a 6-atom Mn cluster on bare Si(100), with buckled dimers (p(2×2)) (lowest form found, unreacted with the surface) was studied in HSE06+D3(BJ)//r²SCAN+rVV10 (remark: the same calculation in r2SCAN+rVV10 missed its lab check; an atom lies within the surface; includes a change of depth between the clusters; the flat form isn't level), where its dissociation energy into adsorbed 4-atom and 2-atom clusters equals 0.58 eV.